{"formula": "DyFe3B2", "sg": "P6/mmm", "case": "+6.75% shear strain between [11-20] and [0001]", "xc": "HSE06", "remark": "doubtful: a reported test of magnetic order or of stability may not show what is said of it", "net spin moment [μ_B/atom]": 1.90}
{"formula": "Ni3Cd", "sg": "Pmm2", "xc": "HSEsol", "net spin moment [μ_B/atom]": 0.52}
{"formula": "Mn2Fe3Pt2Ni", "sg": "Pmm2", "case": "at 6 GPa", "xc": "GGA-PBEsol", "remark": "not the ground state; doubtful: it relaxed to a cell whose proportions differ from the given one's by over 8%", "net spin moment [μ_B/atom]": 0.85}
{"formula": "Cu2BiMnSe4", "sg": "I-42m", "xc": "LDA", "net spin moment [μ_B/atom]": 0.50}